strontium aluminum sulfide SrAl2S4 in I422, on the lattice of BaAl2S4
functional: r²SCAN
lowest optical phonon at the zone centre (negative if imaginary): 50.95 cm⁻¹

AlHf4N4 in I4/m, at 8 GPa
functional: HSEsol+SOC
density of states within about 0.2 eV of the Fermi level: 0.338 states/eV per atom

Sn2SiGe2 in R3m, at 2 GPa
functional: PET-OMat-S (machine-learned potential)
remark: without LO-TO splitting
highest zone-center phonon: 366 cm-1

PtNiGe in P4/nmm
functional: GGA-PBEsol
resistivity times mean free path, ρλ (in the basal plane): 26.39 10⁻¹⁶ Ω m²
resistivity times mean free path, ρλ (along c): 35.68 10⁻¹⁶ Ω m²
Poisson's ratio (Hill average): 0.407
longitudinal speed of sound in a polycrystal: 4.439 km/s
transverse speed of sound in a polycrystal: 1.760 km/s
elastic Debye temperature: 249.8 K